DFT results

optB88-vdW gives ordered MgS0.5Se0.5 [R-3m] a volume of 19.6 Å³/atom.
DFT-LDA gives MgCd4S5 [I-4m2] a volume of 24.0 Å³/atom.
r²SCAN predicts that Sr2BiSbO6 [R-3] (under 8 GPa) has a volume of 14.0 Å³/atom.
PET-OMat-S (machine-learned potential) gives RbMoTeO6 [P312] ([0001] axis strained uniaxially by -0.5%) a volume of 17.5 Å³/atom.
GGA-PBEsol gives Na3WO3F3 [R3] a volume of 13.4 Å³/atom.
optPBE-vdW predicts that Mg3RhCu2 [P4/mmm] has a volume of 15.6 Å³/atom.
SOGGA predicts that LaCeIr2Ga6 [Amm2] (-1% (001) biaxial strain) has a volume of 18.6 Å³/atom.
PBEsol+SOC gives Be5Zr [P6/mmm] a volume of 10.2 Å³/atom.
GGA-PBEsol predicts that GaAl2N2P [Cm] (+2.4% (100) biaxial strain) has a volume of 13.9 Å³/atom.
HISS predicts that Sr2ScLaIr [P4/mmm] has a volume of 38.2 Å³/atom.
MACE-MPA-0 (machine-learned potential) predicts that ordered Sn0.125Si0.875 [I-42m] has a volume of 22.2 Å³/atom.
r²SCAN gives InGaNAs [Pmn21] a volume of 18.7 Å³/atom.